Computed values

* Sc4C2SSe (P-6m2), (11-20)-oriented surface, film 6.9 angstroms in thickness: HSE06 calculated band-gap energy 1.72 eV